We ran SevenNet-0 (machine-learned potential) on ordered Mg$_{0.5}$Hg$_{0.5}$O [No. 166] (uniaxial strain ε = +2.4% along [0001]) and found that its mean atomic volume is 14 Å3/atom.